First-principles data

Pt2Ag5Au5 (Pmma), 2 + 2 superlattice by r2SCAN => mean Au–neighbor distance (12 nearest neighbors) 2.899 Å